Computed values

[MS2] Sc₃Rh₂PdGa₃ in P31m: electronic DOS in a window of about ±0.4 eV centered on the Fermi energy = 0.666 states/eV per atom
[DFT (PBEsol)] MgMnAu₂ in P4/mmm, substitutional zinc on the manganese site (ZnMn), 1 in 8: electronic DOS in a window of about ±0.4 eV centered on the Fermi energy = 0.404 states/eV per atom, degree of spin polarisation around E_F = -28.22 %, total spin moment per cell = 28.37 Bohr magnetons, largest local spin magnetic moment μ_spin = 3.929 Bohr magnetons
[HSE06 hybrid DFT] Mo₆PtNi in P4/mmm, neutral antisite molybdenum on the platinum sublattice (MoPt), 32-atom cell: electronic DOS in a window of about ±0.4 eV centered on the Fermi energy = 0.703 states/eV per atom
[DFT (PBEsol)] PtAu₄Ag in Cmmm: electronic DOS in a window of about ±0.4 eV centered on the Fermi energy = 0.310 states/eV per atom
[optB88-vdW] Sc₂PBi in R3̄m, substitutional hafnium on the scandium site (HfSc), 1 in 14: electronic DOS in a window of about ±0.4 eV centered on the Fermi energy = 0.408 states/eV per atom
[r2SCAN meta-GGA] Ca₂Pd₃GaGe₄ in P4̄m2, substitutional cadmium on the gallium site (CdGa), 1 in 4: electronic DOS in a window of about ±0.4 eV centered on the Fermi energy = 0.377 states/eV per atom
[rVV10] Ti3Ni in Imm2, Al substituting for Ni, 20% Al: electronic DOS in a window of about ±0.4 eV centered on the Fermi energy = 1.206 states/eV per atom
[DFT (PBEsol)] Mg₆Ir in Cmcm: electronic DOS in a window of about ±0.4 eV centered on the Fermi energy = 0.454 states/eV per atom
[HSE06 hybrid DFT] MoCoNi₂Si₅ in I4̄m2, neutral antisite molybdenum on the cobalt sublattice (MoCo), 45-atom cell: electronic DOS in a window of about ±0.4 eV centered on the Fermi energy = 0.262 states/eV per atom
[rMS-RPBEl] ZrTa₄C₃ in P6₃/mmc: electronic DOS in a window of about ±0.4 eV centered on the Fermi energy = 0.490 states/eV per atom
[r²SCAN+SOC] CaLa3Te4 in Cmmm, neutral Ca interstitial, 32-atom cell: electronic DOS in a window of about ±0.4 eV centered on the Fermi energy = 0.578 states/eV per atom
[r2SCAN meta-GGA] Sr₂Pt₆BSb in R3̄m: electronic DOS in a window of about ±0.4 eV centered on the Fermi energy = 0.307 states/eV per atom
[r²SCAN+rVV10] Hf3Te2 in I4/mmm, Ta substituting for Hf (13-fold site), 1 in 15: electronic DOS in a window of about ±0.4 eV centered on the Fermi energy = 0.486 states/eV per atom
[TM] La₂Cu₄Zn₃Ga in P4̄m2, neutral interstitial gallium (Gaᵢ), 30-atom cell: electronic DOS in a window of about ±0.4 eV centered on the Fermi energy = 0.564 states/eV per atom
[HSE06+D3(BJ)] Hf₃Zr₂Se₇Te₃ in P3m1, substitutional sulfur on the selenium site (SSe) (site 6 of 7), 1 in 21: electronic DOS in a window of about ±0.4 eV centered on the Fermi energy = 0.141 states/eV per atom
[r²SCAN+rVV10] MnTe₂ in Cmcm: electronic DOS in a window of about ±0.4 eV centered on the Fermi energy = 0.269 states/eV per atom, largest local spin magnetic moment μ_spin = 3.657 Bohr magnetons; vs observed: MnTe2 (pyrite, Pa-3): ordered moment = 5 μB (for Mn)
[MS-B86bl] LiRaAgAs2 in I-4m2, neutral Ag-on-Li antisite, 25-atom cell (remark: doubtful: the average over energy may be far from the value at the Fermi level itself, and can even change the other way): electronic DOS in a window of about ±0.4 eV centered on the Fermi energy = 0.239 states/eV per atom
[HSE06 hybrid DFT] Zr₃V₂C₅ in C2/m: electronic DOS in a window of about ±0.4 eV centered on the Fermi energy = 0.298 states/eV per atom
[HSE06 hybrid DFT] TiWB₂ in Pmc2₁, neutral antisite titanium on the tungsten sublattice (TiW), 32-atom cell: electronic DOS in a window of about ±0.4 eV centered on the Fermi energy = 0.178 states/eV per atom
[r²SCAN+SOC] TiNbGaAl in Pmmm, substitutional zinc on the aluminum site (ZnAl), 1 in 8: electronic DOS in a window of about ±0.4 eV centered on the Fermi energy = 0.525 states/eV per atom
[HSE06 hybrid DFT] RhZn₇ in Fm3̄m, neutral antisite zinc on the rhodium sublattice (ZnRh), 32-atom cell: electronic DOS in a window of about ±0.4 eV centered on the Fermi energy = 0.207 states/eV per atom
[HSE06 hybrid DFT] PdNi₃GeSi₃ in R3, substitutional platinum on the palladium site (PtPd), 1 in 4: electronic DOS in a window of about ±0.4 eV centered on the Fermi energy = 0.272 states/eV per atom
[r²SCAN+SOC] Ta₂GaC MAX phase, substitutional yttrium on the tantalum site (YTa), 1 in 16: electronic DOS in a window of about ±0.4 eV centered on the Fermi energy = 0.330 states/eV per atom
[HISS] MgRhCo₂C in Pmmm (remark: doubtful: the cells may be in different spin or electronic states, so their differences needn't come from the stated change): electronic DOS in a window of about ±0.4 eV centered on the Fermi energy = 0.246 states/eV per atom, degree of spin polarisation around E_F = -3.64 %, largest local spin magnetic moment μ_spin = 1.883 Bohr magnetons